First-principles data

We ran MVS on an atomically thin sheet of Bi4Sb2SeTe8 and found that its E_vac − E_CBM is 4.08 eV.
When a slab model of the (001) surface of Cr2O6Te (thickness ~9 Å, Se replacing the outermost O atoms) is calculated with r²SCAN, the magnetic moment is 0.73 μ_B/atom.
When Cs2F4O2W (C2/m, monoclinic) is calculated with r²SCAN, the atomic volume is 19.1 Å³/atom.
We ran r²SCAN on a neutral gallium-on-indium antisite (GaIn) in As2Ga3InP2 (P3m1, trigonal) (32-atom supercell, elemental reference states) and found that its defect formation energy is -0.33 eV.
When a neutral vacancy on the yttrium sublattice (VY) in CoGeY (P4/nmm, tetragonal) (24-atom supercell, elemental reference states) is calculated with SevenNet-l3i5 (machine-learned potential), the defect formation energy is 2.67 eV.
When aluminum on the germanium site (Al_Ge) in Cr2GeSe6V (R3, rhombohedral) (1-in-4 replacement) is calculated with r²SCAN, the unit-cell edge length a is 6.449 Å, the c-axis lattice parameter is 17.21 Å, the doped-site bond distance d_avg, averaged over the 6 nearest neighbours is 2.558 Å and the relative change in volume per atom is -0.603 %.
We ran r²SCAN on a (010)-oriented CdCu2SSe3Si surface (Cm, monoclinic) (4.0 Å slab) and found that its E_vac − E_CBM is 3.84 eV.
We ran HISS on a (11-20)-oriented Au2CuSn3 surface (P6322, hexagonal) (3.7 Å slab) (remark: doubtful: it includes the strain energy of another functional's geometry) and found that its surface energy is 0.56 J/m2.
We ran PET-OMat-S (machine-learned potential) on chromium on the niobium site (CrNb) in NbSbTa2 (P42/mmc, tetragonal) (1-in-8 replacement) and found that its substitution energy E_sub is 0.96 eV.
We ran DD-r²SCANH on a neutral vacancy on the hafnium sublattice (VHf) in HfMg2O6Sn (R3, rhombohedral) (40-atom host supercell) and found that its computed largest energy gap near the Fermi level is 2.409 eV, its computed HOMO-LUMO energy gap ΔEHL is 0.000 eV, its total spin moment per cell is 4 Bohr magnetons and its maximum local spin moment is 0.820 Bohr magnetons.
When Cd3HgS3Se (Amm2, orthorhombic) is calculated with HSE06, the computed largest energy gap near the Fermi level is 1.344 eV and the computed HOMO-LUMO energy gap ΔEHL is 1.344 eV.
We ran TASK on HfPtRuSi2 (I-4m2, tetragonal) and found that its near-Fermi-level density of states (DOS, window half-width ≈ 0.4 eV) is 0.321 states/eV per atom.
We ran HSE06+D3(BJ) on NbS5V (P21/m, monoclinic) and found that its near-Fermi-level density of states (DOS, window half-width ≈ 0.4 eV) is 0.186 states/eV per atom.
When a (11-20)-oriented Al4AsPSb2 surface (P3m1, trigonal) (8.3 Å slab) is calculated with PBEsol, the VBM depth below vacuum is 5.14 eV.
We ran LDA (VWN) on MnCoPtAl (F-43m) and found that its magnetic moment is 1.24 μ_B/atom.
When cadmium on the aluminum site (CdAl) in AlNbO5Sr (C2/c, monoclinic) (1-in-4 replacement) is calculated with r²SCAN, the total spin moment per cell is 1 Bohr magnetons and the maximum local spin moment is 0.237 Bohr magnetons.
We ran WC on a (110)-oriented full-Heusler MgPd2Sb surface (9.1 Å slab) (remark: doubtful: it includes the strain energy of another functional's geometry) and found that its surface energy is 0.82 J/m2.
When iron on the aluminum site (FeAl) (site 2 of 2) in Al2As7In5 (P1, triclinic) (1-in-4 replacement) is calculated with r²SCAN+rVV10, the total spin moment per cell is 5 Bohr magnetons and the maximum local spin moment is 3.629 Bohr magnetons.
We ran rVV10 on an atomically thin sheet of ClHgTe (P-1, triclinic) (thickness of 4 layers) and found that its energy of cleavage is 0.46 J/m2.
We ran AM05 on a neutral vacancy on the palladium sublattice (VPd) (11-fold site) in AsCuPd5 (P4/mmm, tetragonal) (28-atom supercell, elemental reference states) (remark: doubtful: it includes the strain energy of another functional's geometry) and found that its defect formation energy is 1.36 eV.
We ran r²SCAN on Pb substituting for In (site 7 of 7) in In7GaP6As2 (P3m1) (1 in 21) (remark: doubtful) and found that its substitution energy E_sub is 1.53 eV.
We ran LDA on Cl4KORu (C2/m, monoclinic) and found that its magnetic moment is 0.00 μ_B/atom.
We ran PBEsol on the (001) surface of Co2PdNi6 (C2/m) (7.1 Å film) and found that its surface energy is 2.92 J/m2.
When a (100)-oriented CrF8Mn2Sr surface (Cmmm, orthorhombic) (7.0 Å slab) is calculated with r²SCAN (remark: not the ground state), the mean nearest-neighbour distance is 2.061 Å, the z_max − z_min of the slab's atomic positions is 6.532 Å and the minimum atomic pair distance r_min is 1.921 Å.
When a (0001)-oriented MnNi9Pt2 surface (P-3m1, trigonal) (18.6 Å slab) is calculated with r²SCAN (remark: doubtful: it includes the strain energy of another functional's geometry), the surface energy is 1.72 J/m2.
We ran BEEF-vdW on Bi4P4TeS3 (Pm) and found that its near-Fermi-level density of states (DOS, window half-width ≈ 0.4 eV) is 0.116 states/eV per atom.
When the (11-20) surface of SrCoGe2 (R-3m) (4.0 Å film) is calculated with vdW-DF-cx, the work function φ is 3.20 eV.
We ran HSE06 on Fe5Ni3PdPt (Amm2, orthorhombic) (remark: doubtful: it includes the strain energy of another functional's geometry) and found that its enthalpy of formation is -0.27 eV/atom.
We ran HSE06 on a neutral silver-on-tin antisite (AgSn) in AgBiSn (R-3m, rhombohedral) (24-atom host supercell) and found that its near-Fermi-level density of states (DOS, window half-width ≈ 0.4 eV) is 0.201 states/eV per atom.
We ran r²SCAN on a (010)-oriented CrIr5 surface (Cmmm, orthorhombic) (11.4 Å slab) and found that its magnetic moment is 0.22 μ_B/atom.
When FeCo7Pd4 (P3m1) is calculated with r²SCAN, the near-Fermi-level density of states (DOS, window half-width ≈ 0.4 eV) is 0.725 states/eV per atom, the spin polarisation near the Fermi level is -60.94 % and the maximum local spin moment is 2.935 Bohr magnetons.
We ran PBEsol on a (110)-oriented FH2K2Rb surface (I4/mmm, tetragonal) (5.6 Å slab) and found that its surface energy is 0.15 J/m2.